Task: estimate the TM result for Ti2CoRuPt2Al2 (No. 21) (remark: doubtful: it includes the strain energy of another functional's geometry).
Answer: E_mix (ref. TiCoPtAl and TiRuPtAl, both I-4m2) 6.169 meV atom⁻¹